* CH2OH adsorbed on Al-terminated D023-ZrAl3(110): r²SCAN+rVV10//rev-vdW-DF2 (remark: the same calculation in rev-vdW-DF2 missed its lab check) formation energy E_f with respect to gaseous CH4, H2O and H2 0.60 eV
* OH on PF3/Mo(110) at a precoverage of 3.6 PF3/nm², 1.12 nm² of surface per periodic cell: RPBE//rev-vdW-DF2 (remark: the same calculation in rev-vdW-DF2 missed its lab check on clean surfaces) ΔE_form (ref. H2O(g) and H2(g)) -1.12 eV, weakening of adsorption relative to the clean surface (positive if weaker) -0.24 eV
* CH2C(CH)NCCHN* on Co/Si-terminated CoSi2(110): r²SCAN+rVV10//rev-vdW-DF2 (remark: the same calculation in rev-vdW-DF2 missed its lab check) formation energy E_f with respect to gaseous CH4, NH3 and H2 6.90 eV
* substitutional As on the Ga site near the interface of HfO2 on GaAs(110), 7.1 Å into the GaAs from interface 2, the lower (110) face of GaAs against HfO2, at a site bonded to 4 As, Fermi level at the VBM of GaAs, against grey As and α-Ga: hybrid DFT (HSE06) (remark: one site in one model; a hybrid's energy for a metal is a doubtful reference; not checked against measurements) formation energy of the defect with charge q = +2 1.48 eV, formation energy of the defect with charge q = +1 1.86 eV, formation energy of the defect with charge q = 0 2.61 eV, formation energy of the defect with charge q = -1 4.17 eV, formation energy of the defect with charge q = -2 5.52 eV
* Ru(cyclo[CCHCHCHCHCH])(chd) adsorbed on Al/Ru-terminated RuAl(110), chd: 1,3-cyclohexadiene: r²SCAN+rVV10//rev-vdW-DF2 (remark: the same calculation in rev-vdW-DF2 missed its lab check; an adsorbate's ring lies on the surface, and has nearly left its metal; the slab's lower magnetic state isn't used) formation energy E_f with respect to solid ruthenium and gaseous CH4 and H2 12.18 eV
* interstitial Ga near the interface of amorphous HfO2 on amorphous In3GaZn2O8, 0.1 Å into the amorphous HfO2 from interface 2, bonded to 5 O at charge +3, Fermi level at the VBM of amorphous In3GaZn2O8, against α-Ga: DFT (r2SCAN) (remark: one site in one model; includes a wider rearrangement of the stack; not converged with the cell's size; not checked against measurements) formation energy of the defect with charge q = +3 -5.78 eV
* interstitial O near the interface of amorphous HfO2 on amorphous In2O3, 5.0 Å into the amorphous In2O3 from interface 2, bonded to 2 In + 1 O at charge +2, bonded to 3 In at charge -2, Fermi level at the VBM of amorphous In2O3, against O2 molecules: hybrid DFT (HSE06) (remark: one site in one model; its depth differs with its charge; not checked against measurements) formation energy of the defect with charge q = +2 -2.33 eV
* nitrogen vacancy (V_N) close to the interface between amorphous Al2O3 and amorphous Si3N4, a-Si3N4, 5.2 Å from interface 2, 3-Si-bonded site, E_F at a-Si3N4 VBM, chemical potential from the N2 molecule: DFT (r2SCAN) (remark: one site in one model; not checked against measurements) formation energy of the defect with charge q = +2 3.22 eV, formation energy of the defect with charge q = +1 3.09 eV, formation energy of the defect with charge q = 0 4.91 eV, formation energy of the defect with charge q = -1 6.38 eV, formation energy of the defect with charge q = -2 8.95 eV
* SiH3 on Si-terminated tetragonal MoSi2(112) with 6.5 preadsorbed I atoms per nm², 1.24 nm² of surface per periodic cell: rev-vdW-DF2 (remark: this method missed its lab check on clean surfaces; the surface itself rearranges; the layer has a lower arrangement that the search missed) ΔE_form (ref. SiH4(g) and H2(g)) 0.05 eV, weakening of adsorption relative to the clean surface (positive if weaker) 0.83 eV
* Ni(tmeda)(CH3)Cl adsorbed on Al-terminated NiAl(100), tmeda: tetramethylethylenediamine: RPBE//rev-vdW-DF2 (remark: the same calculation in rev-vdW-DF2 missed its lab check; a bond is so stretched that an adsorbate may be little more than its pieces) formation energy referenced to solid Ni and gas-phase CH4, NH3, HCl and H2 5.92 eV
* CH3CHI adsorbed on the MeCp-precovered Rh(111) surface (1.9 MeCp/nm²), 1.57 nm² of surface per periodic cell: r²SCAN+rVV10//rev-vdW-DF2 (remark: the same calculation in rev-vdW-DF2 missed its lab check on clean surfaces; an adsorbed state may be short-lived; the slab's lower magnetic state isn't used) formation energy E_f with respect to gaseous CH4, HI and H2 1.08 eV
* CH3N(CH)CH3 adsorbate on Al/Cu-terminated θ-phase CuAl2(101): RPBE//rev-vdW-DF2 (remark: the same calculation in rev-vdW-DF2 missed its lab check) formation energy E_f with respect to gaseous CH4, NH3 and H2 4.43 eV
* an O vacancy near the interface of orthorhombic HfO2(100) on amorphous SiO2, 5.7 Å into the amorphous SiO2 from interface 1, at a site bonded to 2 Si, Fermi level at the VBM of orthorhombic HfO2, against O2 molecules: HISS (remark: one site in one model; not checked against measurements) formation energy of the defect with charge q = 0 5.79 eV
* CHCHCC adsorbed on Ir(100): r²SCAN+rVV10//rev-vdW-DF2 (remark: the same calculation in rev-vdW-DF2 missed its lab check) ΔE_form (ref. CH4(g) and H2(g)) 3.93 eV
* interstitial hydrogen near the interfaces of SiO2 with the two polar faces of Al0.25Ga0.75N, 1.5 Å into the amorphous SiO2 from interface 1, the metal face, (0001), of Al0.25Ga0.75N against SiO2, bonded to 1 N at charge +1, bonded to 1 Al at charge -1, Fermi level at the VBM of Al0.25Ga0.75N, against H2 molecules: DFT (r2SCAN) (remark: one site in one model; its depth differs with its charge; not checked against measurements) formation energy of the defect with charge q = +1 -1.25 eV
* F_O in amorphous In-Ga-Zn-O (In:Ga:Zn = 5:1:6), E_F at CBM, vs. ½F2 and ½O2, original O-site coordination: 1 Ga (1.87 Å) + 3 Zn (2.02, 2.10, 2.14 Å): hybrid DFT (HSE06) (remark: a learned potential made the glass; not checked against measurements; one site in one model; may include the glass's own relaxation; includes a lasting rearrangement of the glass) formation energy at charge +1 -1.59 eV
* Ti(CH3)Cl2 adsorbed on Si/Ti-terminated Ti5Si3(0001): rev-vdW-DF2 (remark: this method missed its lab check; the program warned about an electronic state) ΔE_f [Ti(s), CH4(g), HCl(g), H2(g) reference] -4.88 eV
* interstitial O near the interface of SiO2 on Si0.75Ge0.25(001) strained to Si, 2.4 Å into the amorphous SiO2 from interface 1, bonded to 2 Si at charge 0, bonded to 2 Si at charge -2, Fermi level at the VBM of Si0.75Ge0.25, against O2 molecules: HISS (remark: one site in one model; the defect moves or rebonds away from this site; its depth differs with its charge; not checked against measurements) formation energy of the defect with charge q = -1 1.50 eV
* Hf on Al's site near the interface of amorphous HfO2 on amorphous Al2O3, 5.1 Å into the amorphous Al2O3 from interface 1, at a site bonded to 5 O, Fermi level at the VBM of amorphous HfO2, against hcp Hf and fcc Al: DFT (r2SCAN) (remark: one site in one model; not checked against measurements) formation energy of the defect with charge q = +1 -3.62 eV
* HCO adsorbed on Ru(0001) precovered with 1.3 chd per nm², 1.59 nm² cell, chd: 1,3-cyclohexadiene: optB88-vdW//rev-vdW-DF2 (remark: the same calculation in rev-vdW-DF2 missed its lab check on clean surfaces; an adsorbed state may be short-lived; the search may have missed a lower arrangement of the layer) formation energy E_f with respect to gaseous CH4, H2O and H2 1.07 eV
* interstitial O near the interface of SiO2 on the polar faces of 4H-SiC, 7.2 Å into the 4H-SiC from interface 1, the Si face, (0001), of 4H-SiC against SiO2, bonded to 1 C + 2 Si at charge +2, bonded to 4 Si at charge -2, Fermi level at the VBM of 4H-SiC, against O2 molecules: HISS (remark: one site in one model; not checked against measurements) formation energy of the defect with charge q = +2 0.40 eV, formation energy of the defect with charge q = 0 0.94 eV, formation energy of the defect with charge q = -1 5.60 eV, formation energy of the defect with charge q = -2 6.73 eV
* interstitial Si near the interface of SiO2 on Si(001) (model 3), 0.2 Å into the amorphous SiO2 from interface 1, bonded to 2 O + 2 Si at charge +2, bonded to 1 O + 2 Si at charge 0, Fermi level at the VBM of Si, against Si: hybrid DFT (HSE06) (remark: one site in one model; not checked against measurements) formation energy of the defect with charge q = +2 2.73 eV, formation energy of the defect with charge q = 0 2.33 eV
* Mo vacancy near the interface of amorphous SiO2 on monolayer MoS2, 3.1 Å into the monolayer MoS2 from interface 2, at a site bonded to 6 S, Fermi level at the VBM of monolayer MoS2, against bcc Mo: HSE06+D3(BJ) (remark: one site in one model; the carrier is trapped on other atoms nearby; a hybrid's energy for a metal is a doubtful reference; not checked against measurements) formation energy of the defect with charge q = -1 8.64 eV
* O-vacancy defect near the interface between HfO2 and Ge(001), 0.4 Å into the amorphous HfO2 from interface 1, the upper (001) face of Ge against HfO2, at a site bonded to 2 Ge + 1 Hf, Fermi level at the VBM of Ge, against O2 molecules: hybrid DFT (HSE06) (remark: one site in one model; includes a wider rearrangement of the stack; the carrier is trapped on other atoms nearby; not checked against measurements) formation energy of the defect with charge q = +1 3.27 eV
* SiHI2 on iPr-dad-precovered Co/Si-terminated CoSi(100) (0.6 iPr-dad/nm²), 1.56 nm² cell, iPr-dad: 1,4-diisopropyl-1,4-diazabutadiene: r²SCAN+rVV10//rev-vdW-DF2 (remark: the same calculation in rev-vdW-DF2 missed its lab check on clean surfaces; an adsorbed state may be short-lived; the slab's lower magnetic state isn't used) formation energy E_f with respect to gaseous HI, SiH4 and H2 -4.09 eV
* Si-terminated IrSi(011) (axes b < a < c) with 8.3 I per nm² preadsorbed plus adsorbed atomic H, 1.57 nm² of surface per periodic cell: rev-vdW-DF2 (remark: this method missed its lab check on clean surfaces) formation energy relative to H2(g) -0.49 eV, weakening of adsorption relative to the clean surface (positive if weaker) -0.13 eV
* CHCHCHCHCCH adsorbed on Hf/N-terminated HfN(100): r²SCAN+rVV10//rev-vdW-DF2 (remark: the same calculation in rev-vdW-DF2 missed its lab check) ΔE_form (ref. CH4(g) and H2(g)) 6.92 eV
* F on O's site in amorphous In-Zn oxide (In:Zn = 1:5), at an O site originally bonded to Zn at 1.96 Å, Zn at 1.99 Å, Zn at 2.01 Å, Zn at 2.09 Å, Fermi level at the conduction band minimum, against ½F2 and ½O2: HISS (remark: a learned potential made the glass; not checked against measurements; one site in one model; includes a lasting rearrangement of the glass) formation energy at charge +1 -1.39 eV
* hydrogen interstitial (H_i) in a-In-Sn-Zn-O with In:Sn:Zn = 1:1:1, mean over 5 sites with 1 In + 1 Sn around the site, Fermi level at the conduction band minimum, against ½H2: hybrid DFT (HSE06) (remark: a learned potential made the glass; not checked against measurements) formation energy E_form at net charge -1, using only hydride-type structures at net charge -1 1.56 eV
* SiH2Cl adsorbed on Si-terminated NbSi2(10-12) precovered with 7.8 CH3 per nm², 1.53 nm² cell: optB88-vdW//rev-vdW-DF2 (remark: the same calculation in rev-vdW-DF2 missed its lab check on clean surfaces; the surface itself rearranges; the layer rearranges into a higher form than its reference, and a lower one may exist; may include a further rebuilding of the surface) formation energy E_f with respect to gaseous SiH4, HCl and H2 -0.94 eV, weakening of adsorption relative to the clean surface (positive if weaker) 0.66 eV
* interstitial O near the interface of Al2O3 on Ge(001), 1.5 Å into the Ge from interface 2, the lower (001) face of Ge against Al2O3, bonded to 2 Ge at charge 0, bonded to 1 Al + 2 Ge at charge -2, Fermi level at the VBM of Ge, against O2 molecules: DFT (r2SCAN) (remark: one site in one model; not converged with the cell's size; not checked against measurements) formation energy of the defect with charge q = 0 -2.48 eV, formation energy of the defect with charge q = -1 -1.54 eV
* Si on Al's site near the interface of amorphous Al2O3 on amorphous SiO2, 1.0 Å into the amorphous Al2O3 from interface 2, at a site bonded to 4 O, Fermi level at the VBM of amorphous Al2O3, against Si and fcc Al: DFT (r2SCAN) (remark: one site in one model; not checked against measurements) formation energy of the defect with charge q = +1 -1.19 eV